DFT results

Formula & Case & Method & Remark & Result \\
\hline
amorphous HfO2 with 6.7 OH per nm² & reaction O-H* + Hf(MeCp)2Me(OMe) → O-Hf(MeCp)2(OMe)* + CH4 (Hf(MeCp)2Me(OMe) = methoxo(methyl)bis(methylcyclopentadienyl)hafnium) at a full inhibitor layer of ethanol (bound by EtOH + OH* → C2H5O* + H2O; 5.9 per nm²), 1.19 nm² cell, gas at 10 Pa & transition-state theory on optB88-vdW//r2SCAN+rVV10 & not checked against measurements; a higher saddle may lie on the way; a surface atom is drawn up, over an unknown barrier; an unconfirmed saddle; one patch of a glass that a learned potential made; with estimated vibrations & log10 of the net rate per site in s⁻¹, ignoring competing reactions (150 °C) -31.2; log10 of the net rate per site in s⁻¹, ignoring competing reactions (250 °C) -26.1; log10 of the net rate per site in s⁻¹, ignoring competing reactions (350 °C) -22.7 \\
bare Mo(110) & reaction Si(NCO)4 → Si(NCO)3* + NCO* at a full inhibitor layer of butanethiol (bound by BuSH → C4H9S* + ½ H2; 5.9 per nm²), 1.54 nm² cell, gas at 10 Pa & transition-state theory on optB88-vdW//r2SCAN+rVV10 & not checked against measurements; from a constrained structure, not a true saddle; its electronic state is in doubt; the inhibitors move aside, over an unknown barrier; the top may be a constrained point on the way into the layer; with estimated vibrations & log10 of the net rate per site in s⁻¹, ignoring competing reactions (150 °C) -37.1; log10 of the net rate per site in s⁻¹, ignoring competing reactions (250 °C) -31.2; log10 of the net rate per site in s⁻¹, ignoring competing reactions (350 °C) -27.2 \\
amorphous MoO3 with 4.1 OH per nm² (a model of molybdenum's native oxide) & reaction O-H* + Ru(EtCp)(dmpd) → O-Ru(dmpd)* + EtCpH (Ru(EtCp)(dmpd) = (2,4-dimethylpentadienyl)(ethylcyclopentadienyl)ruthenium), 1.46 nm² cell, gas at 10 Pa & transition-state theory on HSE06-D3(BJ)//r2SCAN+rVV10 & r2SCAN+rVV10 missed its lab check on sticking probabilities; a spin crossing wasn't calculated; an approximate top, which may be no true saddle; an electron probably moves on adsorption; its electronic state is in doubt; one patch of a glass that a learned potential made; the adsorbed molecule is an ion; the path was followed in a higher electronic state; with estimated vibrations & log10 of the net rate per site in s⁻¹, ignoring competing reactions (150 °C) -10.4; log10 of the net rate per site in s⁻¹, ignoring competing reactions (250 °C) -6.1; log10 of the net rate per site in s⁻¹, ignoring competing reactions (350 °C) -3.3; log10 of the net rate per site in s⁻¹, ignoring competing reactions (450 °C) -1.8 \\
NH$_2$/NH-terminated amorphous Si$_3$N$_4$ (4.3 NH$_2$/nm², 4.3 NH/nm²) & reaction N-H* + Hf(NMe2)4 → N-Hf(NMe2)3* + HNMe2 (Hf(NMe2)4 = tetrakis(dimethylamido)hafnium) at a full inhibitor layer of phenol (bound by phenol → C6H5O* + H*; 1.7 per nm²), A = 1.16 nm², P = 10 Pa & transition-state theory on r2SCAN+rVV10 & not checked against measurements; its edge-sharing tetrahedra may be unusually reactive; one patch of a glass that a learned potential made; the slab has a lower form; with estimated vibrations & log10 of the net rate per site in s⁻¹, ignoring competing reactions (150 °C) -1.4; log10 of the net rate per site in s⁻¹, ignoring competing reactions (250 °C) -2.1; log10 of the net rate per site in s⁻¹, ignoring competing reactions (350 °C) -2.5 \\
amorphous SiO$_2$ surface with an OH density of 4.1 nm⁻² & reaction O-[C6H15Si]* + Ru(EtCp)2 → O-Ru(EtCp)* + [C6H15Si]EtCp (Ru(EtCp)2 = bis(ethylcyclopentadienyl)ruthenium) at a full inhibitor layer of (tert-butyl)(dimethylamino)dimethylsilane (bound by SiMe2(tBu)(NMe2) + H* → SiC6H15* + C2H7N; 2.1 per nm²), less one molecule per cell,, A = 1.45 nm², P = 10 Pa & transition-state theory on HSE06-D3(BJ)//r2SCAN+rVV10 & not checked against measurements; from a constrained structure, not a true saddle; one patch of a glass that a learned potential made; the final products' energy is unknown; the slab has a lower form; with estimated vibrations & log10 of the net rate per site in s⁻¹, ignoring competing reactions (150 °C) -57.0; log10 of the net rate per site in s⁻¹, ignoring competing reactions (250 °C) -46.8; log10 of the net rate per site in s⁻¹, ignoring competing reactions (350 °C) -39.8 \\
clean TiN(100) surface & reaction [C5H7O2]* + RuO4 → [C5H7O2]O2RuO2* at a full inhibitor layer of acetylacetone (enol) (bound by Hacac → C5H7O2* + ½ H2; 3.4 per nm²), A = 1.78 nm², P = 10 Pa & transition-state theory on r2SCAN+rVV10 & not checked against measurements; each molecule is taken to wait as the bound ion; its electronic state is in doubt; the adsorbed precursor is ionized, so this holds only at about one per cell; the product can fall back, so it assumes a further step that takes 1 s; with estimated vibrations & log10 of the net rate per site in s⁻¹, ignoring competing reactions (150 °C) -1.1; log10 of the net rate per site in s⁻¹, ignoring competing reactions (250 °C) 1.1 \\
clean copper (111) surface & reaction [C2H5O]* + Hf(NMe2)4 → NMe2* + [C2H5O]Hf(NMe2)3 (Hf(NMe2)4 = tetrakis(dimethylamido)hafnium) at a full inhibitor layer of ethanol (bound by EtOH → C2H5O* + ½ H2; 4.7 per nm²), A = 1.48 nm², P = 10 Pa & transition-state theory on rev-vdW-DF2//r2SCAN+rVV10 & not checked against measurements; from a constrained structure, not a true saddle; the separated products may be too high; the top may be a constrained point on the way into the layer; with estimated vibrations & log10 of the net rate per site in s⁻¹, ignoring competing reactions (150 °C) -9.9; log10 of the net rate per site in s⁻¹, ignoring competing reactions (250 °C) -9.1; log10 of the net rate per site in s⁻¹, ignoring competing reactions (350 °C) -8.4 \\
amorphous Al$_2$O$_3$ surface with an OH density of 7.2 nm⁻² & reaction O-H* + WCl5 → O-WCl4* + HCl at a full inhibitor layer of acetylacetone (enol) (bound by Hacac + OH* → C5H7O2* + H2O; 3.6 per nm²), less one molecule per cell,, A = 1.11 nm², P = 10 Pa & transition-state theory on rev-vdW-DF2//r2SCAN+rVV10 & not checked against measurements; a product has no bond to the surface, and might desorb; a surface atom is drawn up, over an unknown barrier; from a constrained structure, not a true saddle; one patch of a glass that a learned potential made; the slab has a lower form; the top may be a constrained point on the way into the layer; with estimated vibrations & log10 of the net rate per site in s⁻¹, ignoring competing reactions (250 °C) 2.5; log10 of the net rate per site in s⁻¹, ignoring competing reactions (400 °C) 1.7; log10 of the net rate per site in s⁻¹, ignoring competing reactions (550 °C) 1.3 \\
clean tungsten (110) surface & reaction HfCpCl3 → Hf(C5H5)Cl2* + Cl* (HfCpCl3 = trichloro(cyclopentadienyl)hafnium) at a full inhibitor layer of aniline (bound by aniline → C6H6N* + ½ H2; 2.7 per nm²), A = 1.48 nm², P = 10 Pa & transition-state theory on r2SCAN+rVV10 & not checked against measurements; from a constrained structure, not a true saddle; the product can fall back, so it assumes a further step that takes 1 s; the top may be a constrained point on the way into the layer; with estimated vibrations & log10 of the net rate per site in s⁻¹, ignoring competing reactions (150 °C) -4.0; log10 of the net rate per site in s⁻¹, ignoring competing reactions (250 °C) -6.1; log10 of the net rate per site in s⁻¹, ignoring competing reactions (350 °C) -7.4 \\
bare Ru(0001) & reaction CCTBA → C12H9Co2O6* + H* (by C-H scission; CCTBA = dicobalt hexacarbonyl tert-butylacetylene) at a full inhibitor layer of aniline (bound by aniline → C6H6N* + ½ H2; 1.9 per nm²), less one molecule per cell,, 1.57 nm² cell, gas at 10 Pa & transition-state theory on r2SCAN+rVV10 & not checked against measurements; with estimated vibrations & log10 of the net rate per site in s⁻¹, ignoring competing reactions (150 °C) 4.1; log10 of the net rate per site in s⁻¹, ignoring competing reactions (250 °C) 4.1; log10 of the net rate per site in s⁻¹, ignoring competing reactions (350 °C) 4.0 \\
wurtzite-type CoO(0001) surface with a bridging OH coverage of 5.7 nm⁻² (model of the native oxide of Co) & reaction C4H9S* → C4H8 + SH* at a full inhibitor layer of butanethiol (bound by BuSH + OH* → C4H9S* + H2O; 5.7 per nm²), 1.40 nm² supercell & transition-state theory on r2SCAN+rVV10 & this method missed its lab check on layers' densities and losses; a lower path may exist; a structure isn't fully relaxed & log10 of the net rate per site in s⁻¹, ignoring competing reactions (150 °C) -9.1; log10 of the net rate per site in s⁻¹, ignoring competing reactions (250 °C) -4.8; log10 of the net rate per site in s⁻¹, ignoring competing reactions (350 °C) -1.8; log10 of the net rate per site in s⁻¹, ignoring competing reactions (450 °C) 0.4 \\
bare Ge(100) slab with buckled Ge–Ge dimers in p(2×2) periodicity & reaction SiCl4 → SiCl3* + Cl*, A = 1.28 nm², P = 10 Pa & transition-state theory on rev-vdW-DF2//r2SCAN+rVV10 & this method missed its lab check on sticking probabilities; a lower path may exist & log10 of the net rate per site in s⁻¹, ignoring competing reactions (150 °C) -1.3; log10 of the net rate per site in s⁻¹, ignoring competing reactions (250 °C) -1.0; log10 of the net rate per site in s⁻¹, ignoring competing reactions (350 °C) -1.1 \\